[r2SCAN meta-GGA] beta-Ga2O3 in C2/m, C on O's site next to a vacancy of O, charge -2, on the O site with 3 Ga at 1.84 to 1.94 Å and the O site with 4 Ga at 1.87 to 2.07 Å (remark: such values missed their lab check): initial-state O 1s core-level binding-energy shift relative to the perfect crystal, averaged over 2 atoms 2.5 Å from the defect center = -1.04 eV, initial-state O 1s BE shift vs. pristine bulk (one atom, 2.6 Å from defect center) = -0.79 eV, initial-state O 1s BE shift vs. pristine bulk (one atom, 3.0 Å from defect center) = -0.37 eV, initial-state O 1s BE shift vs. pristine bulk (one atom, 3.2 Å from defect center) = -1.12 eV, initial-state O 1s core-level binding-energy shift relative to the perfect crystal (single atom 3.8 Å from the defect center, lower value of the 2 inequivalent sites at that distance) = -0.83 eV, O 1s BE shift vs. defect-free bulk in the initial-state approximation (single atom 3.8 Å from the defect centre, higher-valued of 2 environments at this distance) = -0.64 eV
[r2SCAN meta-GGA] InGaZnO4 in P2/m, Hf on In's site, Ga and Zn ordered in rows, charge +1, on the In site with 6 O at 2.17 to 2.23 Å (remark: such values missed their lab check): initial-state O 1s core-level binding-energy shift relative to the perfect crystal, averaged over 3 atoms 2.1 Å from the defect center = 0.24 eV, initial-state O 1s core-level binding-energy shift relative to the perfect crystal, averaged over 2 atoms 2.2 Å from the defect center = 0.23 eV, initial-state O 1s core-level binding-energy shift relative to the perfect crystal (single atom 2.3 Å from the defect center, lower value of the 2 inequivalent sites at that distance) = 0.20 eV, O 1s BE shift vs. defect-free bulk in the initial-state approximation (single atom 2.3 Å from the defect centre, higher-valued of 2 environments at this distance) = 0.40 eV, initial-state O 1s BE shift vs. pristine bulk (one atom, 5.0 Å from defect center) = 0.73 eV, initial-state O 1s core-level binding-energy shift relative to the perfect crystal, averaged over 2 atoms 5.2 Å from the defect center = 0.68 eV
[r2SCAN meta-GGA] alpha-Al2O3 in R-3c, C on Al's site next to interstitial O, charge +1 (remark: such values missed their lab check): initial-state O 1s BE shift vs. pristine bulk (one atom, 2.5 Å from defect center) = -0.79 eV, initial-state O 1s BE shift vs. pristine bulk (one atom, 3.3 Å from defect center) = 0.27 eV, initial-state O 1s BE shift vs. pristine bulk (one atom, 3.4 Å from defect center) = 0.17 eV, initial-state O 1s BE shift vs. pristine bulk (one atom, 3.5 Å from defect center) = 0.40 eV
[r2SCAN meta-GGA] HfZrO4 in Pc, N_O, +1 charge state, polar o-phase, Hf and Zr ordered on alternate (001) planes, O site with O–Hf = 2.04–2.13 Å (×2) and O–Zr = 2.17 Å (×1) (remark: such values missed their lab check): O 1s BE shift vs. defect-free bulk in the initial-state approximation (single atom 3.1 Å from the defect centre, higher-valued of 2 environments at this distance) = 0.14 eV, initial-state O 1s BE shift vs. pristine bulk (one atom, 3.2 Å from defect center) = 0.20 eV, initial-state O 1s BE shift vs. pristine bulk (one atom, 3.3 Å from defect center) = 0.31 eV, initial-state O 1s BE shift vs. pristine bulk (one atom, 3.7 Å from defect center) = 0.23 eV, initial-state O 1s core-level binding-energy shift relative to the perfect crystal, averaged over 2 atoms 4.0 Å from the defect center = 0.29 eV, initial-state O 1s BE shift vs. pristine bulk (one atom, 4.3 Å from defect center) = 0.29 eV
[r2SCAN meta-GGA] baddeleyite (ZrO2), nearest-neighbor H_i–V_O pair, +1 charge state, on the oxygen site with 3 zirconium neighbors between 2.05 and 2.16 Å (remark: such values missed their lab check; the H fills the vacancy): initial-state O 1s BE shift vs. pristine bulk (one atom, 2.4 Å from defect center) = 0.44 eV, initial-state O 1s BE shift vs. pristine bulk (one atom, 2.5 Å from defect center) = 0.33 eV, initial-state O 1s core-level binding-energy shift relative to the perfect crystal, averaged over 2 atoms 2.7 Å from the defect center = 0.24 eV, initial-state O 1s core-level binding-energy shift relative to the perfect crystal, averaged over 2 atoms 2.8 Å from the defect center = 0.25 eV, initial-state O 1s BE shift vs. pristine bulk (one atom, 2.9 Å from defect center) = 0.21 eV, initial-state O 1s core-level binding-energy shift relative to the perfect crystal, averaged over 2 atoms 3.0 Å from the defect center = 0.18 eV
[r2SCAN meta-GGA] low quartz (SiO2), nearest-neighbor Sn_Si–Ge_Si pair, defect charge of 0 (remark: such values missed their lab check): initial-state O 1s BE shift vs. pristine bulk (one atom, 4.3 Å from defect center) = 0.06 eV, initial-state Si 2p BE shift vs. pristine bulk (one atom, 4.6 Å from defect center) = -0.13 eV, initial-state O 1s BE shift vs. pristine bulk (one atom, 5.1 Å from defect center) = 0.11 eV
[r2SCAN meta-GGA] monoclinic HfO2, Se_O, +2 charge state, on the oxygen site with 3 hafnium neighbors between 2.04 and 2.14 Å (remark: such values missed their lab check): initial-state O 1s BE shift vs. pristine bulk (one atom, 2.3 Å from defect center) = 2.08 eV, initial-state O 1s BE shift vs. pristine bulk (one atom, 2.5 Å from defect center) = 0.64 eV, initial-state O 1s BE shift vs. pristine bulk (one atom, 2.7 Å from defect center) = 0.67 eV, initial-state O 1s core-level binding-energy shift relative to the perfect crystal (single atom 2.8 Å from the defect center, lower value of the 2 inequivalent sites at that distance) = 0.43 eV, O 1s BE shift vs. defect-free bulk in the initial-state approximation (single atom 2.8 Å from the defect centre, higher-valued of 2 environments at this distance) = 0.60 eV, initial-state O 1s core-level binding-energy shift relative to the perfect crystal, averaged over 2 atoms 2.9 Å from the defect center = 0.52 eV
[r2SCAN meta-GGA] cubic In2O3, Se_O, defect charge of 0 (remark: such values missed their lab check): initial-state O 1s BE shift vs. pristine bulk (one atom, 2.8 Å from defect center) = -0.22 eV, initial-state O 1s BE shift vs. pristine bulk (one atom, 2.9 Å from defect center) = -0.09 eV, oxygen 1s initial-state chemical shift in binding energy, referenced to the perfect lattice and averaged over the 2 atoms in the lower-valued of 2 distinct sets lying 3.1 Å from the centre of the defect = -0.15 eV, O 1s BE shift vs. defect-free bulk in the initial-state approximation (single atom 3.1 Å from the defect centre, higher-valued of 2 environments at this distance) = 0.00 eV, initial-state O 1s BE shift vs. pristine bulk (one atom, 3.2 Å from defect center) = -0.04 eV, initial-state O 1s BE shift vs. pristine bulk (one atom, 3.3 Å from defect center) = -0.12 eV